First-principles data

Compound & Symmetry & Case & Theory & Remark & Electron effective mass m* [m0] \\
\hline
BaCa4Bi2O2 & Pmm2 & - & r²SCAN & - & 0.19 \\
stibnite antimony trisulfide & - & strained +0.75% in shear between [001] and [010] & rev-vdW-DF2 & - & 0.44 \\
cyclohexasulfur (sulfur) & - & +0.75% equibiaxial strain in (0001) & PBEsol+D3 & - & 1.29 \\
Al$_2$BrI & C2/m & - & r²SCAN-L & - & 0.57 \\
In3GaTe4 & - & sheet, -0.75% uniaxial strain along a shortest lattice vector & DFT-LDA & - & 0.15 \\
wolframite-type indium tantalate & - & +1% equibiaxial strain in (010) & GGA-PBEsol & - & 1.02 \\
arsenic pentachloride & C2/m & under 1.5 GPa pressure & TASK & - & 0.63 \\
N$_2$O$_8$SrTi & C2/c & -1.2% equibiaxial strain in (100) & r²SCAN & doubtful & 3.01 \\
Pb$_2$SSnTe$_2$ & C2/m & C2/m ordering & r²SCAN & doubtful: the gap is so narrow that the bands may be inverted & 0.15 \\
Ga$_4$InN$_5$ & Cm & under 3 GPa pressure & GGA-PBEsol & - & 0.12 \\
Bi$_2$O$_{10}$S$_3$ & C2/c & - & r²SCAN & - & 1.26 \\
C3H6N8 & P-1 & at 2 GPa & r²SCAN+D3(BJ)-ATM & doubtful & 4.29 \\
FrAgSnCl2F4 & C2 & +1.6% biaxial strain in the (001) plane, other dimensions held & r²SCAN+rVV10 & - & 0.58 \\
F$_6$InSb & C2/m & - & DFT-LDA & doubtful: the cell may not be fully relaxed & 0.49 \\
Ca$_2$HgO$_3$ & P-3m1 & - & r²SCAN & - & 0.40 \\
thiourea (CH$_4$N$_2$S) phase VI & Pnma & under 1.5 GPa pressure & HISS & doubtful: the result may have an error that comes from the set-up or the analysis & 1.66 \\
C$_4$HfSiZr$_2$ & P3m1 & under 2.5 GPa pressure & TASK & - & 0.53 \\
CaO$_8$PbY$_4$ & F-43m & - & r²SCAN & - & 0.69 \\
C$_5$H$_8$O$_3$S$_2$ & P2$_1$/c & under 2 GPa pressure & r²SCAN+D3(BJ) & - & 1.92 \\
CsTe$_4$TlY$_2$ & P-6m2 & +2.4% equibiaxial strain in (0001) & AM05 & - & 0.56 \\
TeAsI & C2/m & - & rev-vdW-DF2 & - & 0.20 \\
NaO$_4$SbTl$_2$ & I-4 & - & r²SCAN & doubtful: it relaxed to a cell whose proportions differ from the given one's by over 8% & 0.72 \\
GaIn$_2$N$_5$Sc$_2$ & R3m & under 10 GPa pressure & SCAN & - & 0.53 \\
CaO$_3$Zn$_2$ & Immm & - & HSEsol & - & 0.32 \\
Rb$_3$Se$_4$Ta & I-43m & - & GGA-PBEsol & - & 0.88 \\
NbF5 & P4/n & at 3 GPa & rev-vdW-DF2 & - & 2.67 \\
HfPbSe$_3$ & Amm2 & - & TASK & - & 0.47 \\
C$_5$H$_4$P$_2$O$_3$Se$_2$ & P-1 & under 2 GPa pressure & HSE06+D3 & doubtful & 2.04 \\
O1-nickel dioxide & P-3m1 & +1.6% [1-100] uniaxial strain & DFT-LDA & doubtful: it relaxed to a cell whose proportions differ from the given one's by over 8% & 0.72 \\
anorpiment (arsenic trisulfide) & - & under 1 GPa pressure & r²SCAN+D3(BJ) & - & 0.72 \\
Br$_6$In$_2$RbY & R3 & lattice fixed to that of RbYIn$_2$Cl$_6$ & GGA-PBEsol & - & 1.81 \\
Cs4Mg2Cd2Sb3As & Fmm2 & at 0.5 GPa & r²SCAN & - & 0.21 \\